First-principles data

Sn<sub>2</sub>NbZr<sub>3</sub>C<sub>2</sub> in P3m1, No. 156 / r2SCAN meta-GGA / ε<sub>2</sub>^inter(0.5 eV) 41 / ε<sub>2</sub>^inter(0.75 eV) 30 / ε<sub>2</sub>^inter(1 eV) 29 / ε<sub>2</sub>^inter(1.25 eV) 21 / ε<sub>2</sub>^inter(1.5 eV) 17 / ε<sub>2</sub>^inter(2 eV) 16